First-principles data

Calculations on MnCo (space group R-3m) with DFT-r2SCAN yield a density of 7.72 g/cm³, an energy above competing phases of 221 meV/atom, a cohesive energy of 3.95 eV/atom and a states at Fermi level of 0.89 per eV per atom. With DFT-r2SCAN, we obtain for α-titanium silicon carbide a formation energy of -0.93 eV per atom.